Computed values

Crystal; Space group; Method; Energy of formation [eV/atom]
half-Heusler TiPtSn; -; r2SCAN+rVV10; -0.93
Co1 Fe1 Pr2 Si6; Cm; r2SCAN meta-GGA; -0.52